LiGa(TeO$_{3}$)$_{2}$ (space group P2$_{1}$/c, #14)
functional: DFT (r2SCAN)
theoretical density: 5.93 g/cc
E$_{hull}$ (compound itself excluded from the hull): 64 meV per atom
cohesion energy: 4.07 eV per atom

BaI$_{4}$ (space group Cm, #8)
functional: DD-RSH-CAM with spin-orbit coupling
calculated bandgap: 2.97 eV

LiPt2Cu (space group Pmm2)
functional: DFT-PBEsol
magnetic moment per atom: 0.00 Bohr magnetons per atom

Li2BaBi2 (space group I4/mmm)
functional: r2SCAN+rVV10
ΔE$_{f}$: -0.83 eV per atom